DFT results

- an O vacancy near the interface of amorphous Al2O3 on amorphous InGa3Zn2O8, 0.7 Å into the amorphous Al2O3 from interface 1, at a site bonded to 3 Al, Fermi level at the VBM of amorphous InGa3Zn2O8, against O2 molecules: hybrid DFT (HSE06) (remark: one site in one model; a lower structure may be missing; not checked against measurements) ΔE_f, charge state +2 -1.48 eV
- fluorine substituting for oxygen in amorphous InGaZnO4 with a low density of 5.24 g/cm³, O site, pre-defect bonds 1.86/1.90 Å to Ga and 2.03/2.27 Å to Zn, E_F = E_C, vs. ½F2 and ½O2: HSE06 (relaxed in HSE06) (remark: a learned potential made the glass; not checked against measurements; one site in one model) ΔE_f (charge +1) -0.10 eV
- MeCp adsorbed on Rh(111): r2SCAN+rVV10//rev-vdW-DF2 (remark: the same calculation in rev-vdW-DF2 missed its lab check; the slab's lower magnetic state isn't used) formation energy relative to CH4(g) and H2(g) 4.52 eV
- Al/Ni-terminated NiAl(110) with adsorbed CCCHCHCC: rev-vdW-DF2 (remark: this method missed its lab check) formation energy relative to CH4(g) and H2(g) 8.87 eV
- SiH3SiH2 adsorbed on the Ru (0001) facet: optB88-vdW//rev-vdW-DF2 (remark: the same calculation in rev-vdW-DF2 missed its lab check; an adsorbate has partly split; some starts fell apart, so it may be short-lived) formation energy relative to SiH4(g) and H2(g) -4.14 eV
- nitrogen incorporated in place of oxygen in an amorphous In-Zn-O network (In-to-Zn ratio of 1 to 3), O site originally coordinated by three Zn (1.95, 1.99, 2.04 Å) and one In (2.08 Å), E_F at the CBM, referenced to ½N2 and ½O2: HISS (remark: a learned potential made the glass; not checked against measurements, and a related check on crystals missed; one site in one model; may include the glass's own relaxation) ΔE_f (charge +1) 5.64 eV, ΔE_f (charge -1) 3.85 eV
- MoCl surface species on a Mo5Si3(110) slab with silicon termination: optB88-vdW//rev-vdW-DF2 (remark: the same calculation in rev-vdW-DF2 missed its lab check) formation energy (reference species: Mo(s), HCl(g), H2(g)) -0.68 eV
- Ti(C2H5)CpCl2 adsorbed on Al-terminated Al3Ti(110): rev-vdW-DF2 (remark: this method missed its lab check; a bond is so stretched that an adsorbate may be little more than its pieces) energy of formation from Ti(s), CH4(g), HCl(g) and H2(g) 2.60 eV
- Co/Si-terminated CoSi(100) with adsorbed SiI3: rev-vdW-DF2 (remark: this method missed its lab check; some starts fell apart, so it may be short-lived) ΔE_form with HI, SiH4 and H2 gases as the energy reference -4.68 eV
- N on O's site in amorphous Ga2O3, at an O site originally bonded to Ga at 1.86 Å, Ga at 1.86 Å, Ga at 1.91 Å, Fermi level at the conduction band minimum, against ½N2 and ½O2: HSE06 (relaxed in HSE06) (remark: a learned potential made the glass; not checked against measurements, and a related check on crystals missed; one site in one model; includes a lasting rearrangement of the glass) ΔE_f (charge +1) 5.53 eV
- CH3N(C)CH2CNCH2 adsorbed on the Ni (111) facet: rev-vdW-DF2 (remark: this method missed its lab check) ΔE_form with CH4, NH3 and H2 gases as the energy reference 5.92 eV
- atomic H adsorbed on Ir(111) precovered with 1.2 (MeCp) per nm², cell cross-section 1.61 nm^2: r2SCAN+rVV10//rev-vdW-DF2 (remark: the same calculation in rev-vdW-DF2 missed its lab check on clean surfaces) formation energy relative to H2(g) -0.54 eV
- Mo(HCl)(NH2)Cl adsorbed on Mo/N-terminated β-Mo2N(001): r2SCAN+rVV10//rev-vdW-DF2 (remark: the same calculation in rev-vdW-DF2 missed its lab check; some starts fell apart, so it may be short-lived) energy of formation from Mo(s), HCl(g), NH3(g) and H2(g) -2.81 eV
- adsorbed SiHBr on the Si termination of C49-TiSi2(021) (indexed with a < c < b): optB88-vdW//rev-vdW-DF2 (remark: the same calculation in rev-vdW-DF2 missed its lab check; some starts fell apart, so it may be short-lived) ΔE_form with SiH4, HBr and H2 gases as the energy reference -1.49 eV
- CH3C(CH3)NCHC surface species on a CoSi2(111) slab with silicon termination: rev-vdW-DF2 (remark: this method missed its lab check) ΔE_form with CH4, NH3 and H2 gases as the energy reference 5.24 eV
- peroxide state of self-trapped holes (charge +2) in amorphous Ga-Zn oxide with cation ratio Ga:Zn = 1:1, on atoms within a few Å of an O site at the VBM, initially bonded to Ga (1.81 Å), Zn (1.88 Å) and Zn (1.96 Å), E_F at the CBM, relative to the pristine film: DD-PBE0 (remark: a learned potential made the glass; not checked against measurements, and a related check on crystals missed; one site in one model; includes a lasting rearrangement of the glass) ΔE_f (charge +2) 5.71 eV